Simulation summary

## ZrN [Fm-3m], interstitial He, most stable site, He next to 4 N and 4 Zr
r2SCAN results
closest He-N contact: 2.06 Å
closest He-Zr contact: 2.10 Å
d(He–nearest ideal N site): 1.99 Å